At the DFT-r2SCAN level, an Al-site vacancy (VAl) in Pd2Al3 intermetallic in P-3m1, no. 164 (the 1a Al site) shows a relaxation volume (180-site supercell) of -5.8 Å³ and a distance from the vacant site to the nearest Pd atom of 2.55 Å.
According to DFT-r2SCAN, defect complex V_O + 2 H near the heterointerface of an amorphous Al2O3 film on amorphous InGaZnO4 (1.6 Å into the amorphous InGaZnO4 from interface 2) (remark: one site in one model; includes a wider rearrangement of the stack; a lower structure may be missing; the passivant doesn't stay bonded at the defect; a nearby site is lower; a lower state of another sort isn't counted; an unsure charge correction; not checked against measurements) has a passivation reaction energy (negative if exothermic) exchanging atoms with H2 molecules (Fermi level at mid-gap of amorphous InGaZnO4) of -2.07 eV.
At the scalar-relativistic PBE0 level, a two-atom system of uncharged Ni and W in free space (lowest electronic state found, relative to the separate atoms) (remark: not checked against measurements) shows an interaction energy (0.8 Å apart) of 397.6 eV and an interaction energy (0.9 Å apart) of 229.3 eV.
At the rev-vdW-DF2 level, an ordered monolayer of the carboxylic acid C7H6O2 (R-COOH → RCOO* + H*, R = phenyl, H* on a surface anion) on pristine anatase TiO2(101) (remark: this kind of calculation missed its lab check; at one density or more, protons moved, so the layer isn't quite the equation's product) shows a packing density with the lowest energy per molecule (out of 2.58, 3.45 and 5.17) of 3.45 molecules/nm².
According to harmonic transition-state theory on rev-vdW-DF2, the reaction CH3NH2* → CH3NH* + H* on Ru(10-15) (remark: this method missed its lab check on barriers) has a log10 of the forward rate constant in s⁻¹ (200 °C) of 5.3, a log10 of the forward rate constant in s⁻¹ (300 °C) of 6.6, a log10 of the forward rate constant in s⁻¹ (400 °C) of 7.5, a log10 of the backward rate constant in s⁻¹ (300 °C, per site at unit coverages) of 1.0 and a log10 of the reaction probability per collision from the gas (300 °C) of 0.0.
According to binary-encounter-Bethe (BEB) theory on Hartree-Fock orbitals with an ωB97M-V threshold, gaseous Hf(NEtMe)4 (name: tetrakis(ethylmethylamido)hafnium (TEMAH)) (remark: not checked against measurements; Hartree-Fock's electronic state may differ from DFT's) has a peak total electron-impact ionization cross section of 45.9 Å² and an electron energy at the peak of the ionization cross section of 76 eV.
According to r2SCAN+rVV10, the reaction GeH4(g) + Cl* → H* + GeH3Cl(g) (exchange with a surface group; the two bonds swap partners) at a surface Si atom on Cl-covered Si(001)-2×1 (2.36 nm² cell) has a length of the new H-Si bond in the product of 1.49 Å.
At the ωB97M-V//ωB97X-D3(BJ) level, gaseous SbBr(NH2) (name: amidobromoantimony) (remark: not checked against measurements) shows an adiabatic electron affinity of 1.57 eV.
At the HSE06 (partly with r2SCAN force constants) + T-matrix and Boltzmann transport level, Nb on C's site in C in Fd-3m (charge -1, 2 unpaired electrons, no free-carrier scattering, 1e20 defects/cm³) (remark: the same calculation in r2SCAN missed its lab check on dopants that give free carriers; leaves out scattering by the defect's spin or reorientation; from a small supercell, whose images affect the defect strongly) shows a reduction of the lattice thermal conductivity at 300 K of 81 % and an added thermal resistivity at 300 K of 1.6 m K/kW.
At the vdW-DF2 level, Zr(NEtMe)4 adsorbed on bare CoSi2(111), ending in a Si-Co-Si trilayer (coverage 0.91 per nm², intact) shows a shortest bond from adsorbate N to surface Si of 1.91 Å.
At the ωB97M-V/SMD//B3LYP-D4 with 12 explicit outer waters and a learned potential's vibrations level, the aqueous conversion of [Ce(SO4)2(OH)(H2O)5]²⁻ (dodecahedral, doublet, ligand bound by 2 sulfuryl O) to [Ce(SO4)2(OH)(H2O)4]²⁻ (dodecahedral, doublet, ligand bound by 3 sulfuryl O) (balanced by liquid water; ligand, in any protonation state: sulfate) (remark: not checked against measurements; unsure by about 10 kJ/mol) shows a standard Gibbs energy change at 25 °C of 16.0 kJ/mol.
At the ωB97M-V//ωB97X-D3(BJ) level, the gas-phase dissociation CMe → C + CH3 (remark: not checked against measurements) shows a bond dissociation energy at 0 K of 3.79 eV.
According to optB88-vdW//r2SCAN+rVV10, the reaction Ta(NMe2)5 → Ta(NMe2)4* + NMe2* (Ta(NMe2)5 = pentakis(dimethylamido)tantalum) on bare W(110) slab (1.13 nm² cell) (remark: not checked against measurements) has a reaction energy (from the separated reactants to the adsorbed products, with the surface annealed) of -3.63 eV.
At the LAK with a full core hole on r2SCAN geometries level, an O atom (neighbours In at 2.12 Å (which has 4 O), Ga at 2.12 Å (6 O), In at 2.13 Å (6 O), In at 2.42 Å (6 O); 2.21 Å from the defect) at an O vacancy (charge +2; the missing O was bonded to 3 In and 1 Ga; nearest metals In at 2.1 Å, Ga at 2.3 Å, In at 2.5 Å, In at 3.0 Å and Ga at 3.3 Å) in amorphous InGaZnO4 (1 eV broadening, energy scale calibrated to ZnO's measured peak) (remark: not checked against measurements; a learned potential made the glass; includes a lasting rearrangement of the glass) shows a peak cross-section of the O K-edge absorption (1st of 2 peaks) of 0.97 Mb and a peak cross-section of the O K-edge absorption (2nd of 2 peaks) of 0.46 Mb.
At the LC-ωPBE-D3(BJ)/SMD//B3LYP-D4 level, the transformation of Sn(OH)3(OGa(OH)2(H2O)) into Sn(OH)3(OP(O)(OH)2) by aqueous H3PO4 with release of Ga(OH)3(H2O) (undissociated molecules at 1 mol/L in pure water, no explicit solvent) (remark: checked against only a few measurements) shows a Gibbs energy of reaction at 25 °C of -6.8 kJ/mol.
According to HSE06 on r2SCAN geometries, a Ga atom (bonded to 4 O; 3.42 Å from the defect) at an O vacancy holding two H (charge 0; as two H on metals; the missing O was bonded to 1 Ga and 3 Zn; nearest metals Zn at 1.7 Å, Zn at 1.9 Å, Zn at 1.9 Å, Ga at 2.4 Å and In at 3.5 Å) in amorphous In-Ga-Zn oxide (In:Ga:Zn = 1:2:1) (remark: such values missed their lab check; a learned potential made the glass; includes a lasting rearrangement of the glass) has a quadrupole coupling C_Q of ⁷¹Ga of 13.8 MHz.
At the HSE06-D3(BJ)//r2SCAN+rVV10 level, the reaction O-H* + Hf(MeCp)2Me2 → O-Hf(MeCp)Me2* + MeCpH (Hf(MeCp)2Me2 = dimethylbis(methylcyclopentadienyl)hafnium) on OH-terminated amorphous Ta2O5 (4.7 OH nm⁻²) (1.27 nm² cell) (remark: not checked against measurements; one patch of a glass that a learned potential made; the slab has a lower form) shows a reaction energy (from the separated reactants to the adsorbed products) of -1.72 eV, a reaction energy (from the separated reactants to the separated products) of -0.91 eV and a desorption energy of the gaseous product of 0.81 eV.
According to r2SCAN+rVV10, wurtzite ZnO with 33.3% Mg on the cation sublattice ((0001) film at -3% biaxial strain, one quasi-random Zn32Mg16O48 cell) has an effective coordination number of Zn of 4.0, a mean bond length of Zn of 1.952 Å, an effective coordination number of Mg of 4.0, a mean bond length of Mg of 1.939 Å, an effective coordination number of O of 4.0 and a mean bond length of O of 1.948 Å.
At the r2SCAN ΔSCF on r2SCAN+rVV10 geometries level, an N atom (in C6H18HfN3; bonded to 2 C and Hf, and to In of the surface) of the adsorbed product of the step Hf(NMe2)4 → Hf(NMe2)3* + NMe2* on pristine InP (110) facet (coverage 0.68 per nm²) (remark: not checked against measurements; the product may have lower forms) shows a core-level N 1s binding-energy shift (relative to N bonded to 2 C and Hf in gaseous Hf(NMe2)4) of 0.65 eV, an initial-state part of the N 1s shift (relative to N bonded to 2 C and Hf in gaseous Hf(NMe2)4) of 2.33 eV and a final-state (screening) part of the N 1s shift (relative to N bonded to 2 C and Hf in gaseous Hf(NMe2)4) of -1.68 eV.
At the r2SCAN+rVV10 level, As-site C (CAs) in α-As2Te3 in C2/m, no. 12 (on the 4i site with 3 Te neighbours at a mean 2.67 Å) shows a Bader charge of the C atom (defect charge +1) of -1.00 e, a Bader charge of the C atom (defect charge 0) of -0.99 e and a Bader charge of the C atom (defect charge -1) of -1.06 e.
At the r2SCAN ΔSCF level, an O atom (of a hydroxyl; neighbours Zn at 1.96 Å (which has 4 O), In at 2.20 Å (4 O), In at 2.23 Å (6 O); H at 0.992 Å; 0.99 Å from the defect) at interstitial H (charge -1; as a hydroxyl; nearest metals Zn at 2.5 Å, Ga at 2.6 Å, In at 2.8 Å, In at 2.9 Å and In at 3.0 Å) in amorphous 2:3:1 indium-gallium-zinc oxide (remark: a learned potential made the glass; metals trap two of the electrons, and in HSE06 such forms are almost never as stable as charge +1; includes a lasting rearrangement of the glass; without the cell's charged background, about 0.2 eV higher per unit of positive charge) shows a core-level O 1s binding-energy shift (relative to its element's mean in the defect-free film) of 0.36 eV.
According to r2SCAN with semicore states, an O atom (bonded to 4 In at 2.08 to 2.28 Å) in amorphous In-Ga-Zn oxide (In:Ga:Zn = 3:1:2) (defect-free, quenched sample 5) (remark: such values missed their lab check; a learned potential made the glass) has a quadrupole coupling C_Q of ¹⁷O of 2.79 MHz.
According to r2SCAN + spin-orbit coupling, LiAg2Al intermetallic in Fm-3m, no. 225 (remark: not checked against measurements) has a product ρλ of resistivity and mean free path (constant mean free path) of 8.82 ×10⁻¹⁶ Ω m².
According to DFT-r2SCAN, the Σ57 (558)[1-10] symmetric tilt grain boundary in bcc Ta (remark: may depend on the cell's size) has a shortest Ta-Ta distance of 2.56 Å.